At the r²SCAN+rVV10 shifted to the HSE06 gap level, BaMn₂Sb₂ (I4/mmm) shows a theoretical absorption threshold measured from the band-gap energy of 0.31 eV, a direct optical absorption onset E_onset at 10 μm⁻¹ of 1.52 eV, an α_dir(589 nm) of 23 per μm and an ideal solar cell efficiency η (thickness L = 0.5 μm, direct absorption) of 20.2 %.
According to DFT-r2SCAN, Gd₃Rh₂Ag (P4/mmm) has a Vzz(Ag) of 1.96 ×10²¹ V/m² and a ηQ(Ag) of 0.00.
According to DFT-r2SCAN, YSc5Al4 (P4/mmm) has a maximum ρλ over the transport axes of 49.3 ×10⁻¹⁶ Ω m² and a transport spin polarisation of 23 %.
At the DFT-HSE06 level, MgIn₂Sn₂ (P4/mbm) shows a theoretical E_gap of 0.00 eV.
According to r²SCAN+U, Na2TlMnO4 (P2/m) has a magnitude of the Mn spin magnetic moment with spin-orbit coupling of 3.39 Bohr magnetons.
According to DFT-r2SCAN, YAgGa (P-62m) has an average partial charge on yttrium by Bader partitioning of 1.63 e, an average partial charge on silver by Bader partitioning of -0.75 e and an average partial charge on gallium by Bader partitioning of -0.88 e.
According to DFT-r2SCAN, La₂InGe (P2₁/m) has a magnetic moment of 0.25 μ_B/atom.
According to DFT-r2SCAN, Y2MnIr4Ge3 (P-4m2) has a Ge 4s PDOS per atom integrated over occupied states of 1.4, a band center ε_4s − EF of occupied Ge states of -9.80 eV, a Ge 4p PDOS per atom integrated over occupied states of 2.9 and a band center ε_4p − EF of occupied Ge states of -4.27 eV.
According to DFT-r2SCAN, Y₅Hf₃N₈ (R-3m) has a width of the energy range where the principal components of Re ε differ in sign of 0.00 eV and an average interband contribution to Im(ε) in the 800–2500 nm range of 2.0.
At the DFT-r2SCAN level, Gd₃NiPdAgIn₃ (P-6) shows an In 5p contribution to N(EF) in states per eV per In atom of 0.61.
At the DFT-r2SCAN level, PdAuSi (F-43m) shows a plasma frequency of 8.56 eV, a Fermi velocity vF (rms) of 10.4 ×10⁵ m/s and a ρλ of 7.08 ×10⁻¹⁶ Ω m².
At the DFT-r2SCAN level, MoNi₃Zn₂ (P4/mmm) shows a volume-normalized absorption cross section of a small nanosphere in water (400–700 nm) of 15 μm²/μm³ and a volume-normalized absorption cross section of a small nanosphere in water (700–1350 nm) of 4.3 μm²/μm³.
According to DFT-r2SCAN, InNbO₄ (Cmcm) has a Vzz(In) of 6.64 ×10²¹ V/m², a ηQ(In) of 0.95, an In NQCC (absolute value) of 124 MHz, a highest ν_NQR(In) of 19.0 MHz, a Vzz(Nb) of 4.12 ×10²¹ V/m² and a ηQ(Nb) of 0.60.
According to r²SCAN+rVV10, RbYBe₂Br₈ (R-3) has an energy spacing of the two uppermost valence bands of 0.17 eV.
According to DFT-r2SCAN, K₂CdPdO₄ (P2/m) has a K 3p PDOS per atom integrated over occupied states of 5.9, an occupied K 3p band center relative to the valence band maximum of -13.71 eV, a Cd 4d PDOS per atom integrated over occupied states of 9.9, an occupied Cd 4d band center relative to the valence band maximum of -7.13 eV, a Pd 4d PDOS per atom integrated over occupied states of 7.9 and an occupied Pd 4d band center relative to the valence band maximum of -4.25 eV.
At the DFT-r2SCAN level, MgAg₆Ga₄ (P-6m2) shows an electronic density of states at the Fermi level N(EF) of 0.30 per eV per atom.
At the r²SCAN+U shifted to the HSE06 gap level, KSrUBr₆ (P-31c) shows a direct optical absorption onset E_onset at 1 μm⁻¹ of 3.28 eV, a theoretical absorption threshold measured from the band-gap energy of 0.00 eV, a direct optical absorption onset E_onset at 10 μm⁻¹ of 3.55 eV, an α_dir(589 nm) of 0.00 per μm and an ideal solar cell efficiency η (thickness L = 0.5 μm, direct absorption) of 2.0 %.
According to DFT-r2SCAN, Co₂SnP (Pmmn) has a Vzz(P) of 3.34 ×10²¹ V/m² and a ηQ(P) of 0.05.
According to r²SCAN+U, Li₂CrVO₄ (P2/m) has a formation energy per atom of -2.44 eV per atom.
At the r²SCAN+rVV10 level, vacancy-ordered layered perovskite Cs₃Bi₂Br₉ shows a conduction-band density-of-states effective mass of 0.43 mₑ, an effective DOS Nc (T = 300 K) of 7e+18 per cm³, a gap to the next-higher conduction band of 0.46 eV, an effective mass (holes) of 1.3 mₑ, a density of states effective mass of holes of 3.3 mₑ and an effective density of states for holes at room temperature of 1.5e+20 per cm³.
At the DFT-r2SCAN level, Sm₂Co₃Ge₅ (Ibam) shows a Sm 5d contribution to N(EF) in states per eV per Sm atom of 0.50, a Co 3d contribution to N(EF) in states per eV per Co atom of 0.79, a Ge 4s contribution to N(EF) in states per eV per Ge atom of 0.028 and a Ge 4p contribution to N(EF) in states per eV per Ge atom of 0.24.
At the DFT-r2SCAN level, HfTiRh₂Bi₂ (Pm) shows an effective mass of electrons at an angle of 2° to the crystallographic a axis of 2.9 mₑ and a me* perpendicular to that axis of 2.4 mₑ.
According to r²SCAN+U, BiNiO(AsO4) (P-1) has a B/G of 1.86, a vl of 4.42 km/s, a shear-wave speed cs of 2.47 km/s, an average sound velocity of 2.75 km/s, a TD of 347 K and a theoretical minimum κL of 0.94 W/(m·K).
At the r²SCAN+rVV10 level, RbAgIBr6 (Imm2) shows an average partial charge on rubidium by Bader partitioning of 0.84 e, an average partial charge on silver by Bader partitioning of 0.62 e, an average partial charge on iodine by Bader partitioning of 0.79 e and an average partial charge on bromine by Bader partitioning of -0.37 e.
According to DFT-HSE06, NaMnBr3 (Ama2) has a theoretical E_gap of 4.89 eV.
According to DFT-r2SCAN, NiPtAl₂ (P4/mmm) has an interband contribution to ε2 at 0.5 eV of 46, an interband contribution to ε2 at 0.75 eV of 12, an interband contribution to ε2 at 1 eV of 5.1, an interband contribution to ε2 at 1.25 eV of 4.1, an interband contribution to ε2 at 1.5 eV of 4.6 and an interband contribution to ε2 at 2 eV of 18.
According to DFT-r2SCAN, MnAg₂Au (I-4m2) has a closest Ag–Ag contact distance of 2.86 Å, a shortest Mn–Ag bond length of 2.86 Å and a shortest Mn–Au bond length of 2.86 Å.
According to DFT-r2SCAN, BaAu₂GaGe (P4/nmm) has a formation energy per atom of -0.58 eV per atom.
At the DFT-r2SCAN level, Ti3CrRh2 (P4/mmm) shows an average volume per atom of 14.4 Å³ per atom.
According to DFT-r2SCAN, Ba2InSn3 (Cm) has a real part of the relative permittivity at 633 nm of 10 and an Im(ε) at 633 nm of 15.
According to DFT-r2SCAN, ScHfAg4 (P4/mmm) has a plasma frequency of 3.20 eV, a Fermi velocity vF (rms) of 5.21 ×10⁵ m/s, a ρλ of 26.8 ×10⁻¹⁶ Ω m², a lowest plasma frequency ωp of 1.81 eV, a highest plasma frequency ωp in any direction of 3.71 eV and a ρλ product along the best axis of 20.0 ×10⁻¹⁶ Ω m².
At the r²SCAN shifted to the HSE06 gap level, ScAlF₆ (R-3) shows a RI (long-wavelength limit) of 1.41, an ε∞ of 1.98, an optical constant n at 589 nm of 1.41, a Δn (long-wavelength limit) of 0.000, an optical birefringence at 589 nm of 0.000 and an Abbe number (νd) of 96.